Calculated properties

A P–B defect pair (P_Si–B_Si) in α-quartz O₂Si (charge +1, spin 1/2, about C1 symmetry, nucleus: O with 2 Si at 1.59 to 1.62 Å, 2.64 Å from the atom with the most spin) was studied in HSE06, where its integrated p spin density inside the atomic PAW sphere equals 0.027 electrons.
Within HSE06, Ni on Hf's site in monoclinic HfO2 in P21/c (charge -1, spin 1/2, about C1 symmetry, nucleus: O with 2 Hf at 2.01 to 2.08 Å and 1 Ni at 2.14 Å, 2.14 Å from the atom with the most spin) (remark: the ground state is unsure) is found to have an integrated p spin density inside the atomic PAW sphere of 0.057 electrons.
Pt on Si's site in beta-Si3N4 in P63/m (charge -3, spin 1/2, about C1 symmetry, nucleus: N with 2 Si at 1.64 to 1.67 Å and 1 Pt at 2.00 Å, 2.0 Å from the atom with the most spin) was studied in HSE06, where its integrated p spin density inside the atomic PAW sphere equals 0.014 electrons.
A C-for-O substitution in monoclinic ordered Hf₀.₅Zr₀.₅O₂ in Pc, monoclinic (polar orthorhombic phase, Hf and Zr in alternate (001) planes, charge -1, spin 1/2, on the O site with 2 Hf and 2 Zr at a mean 2.19 Å, about C1 symmetry, nucleus: O with 2 Hf at 2.08 to 2.11 Å and 1 Zr at 2.14 Å, 4.27 Å from the atom with the most spin) was studied in HSE06 (remark: this charge is never the stable one), where its integrated p spin density inside the atomic PAW sphere equals 0.013 electrons.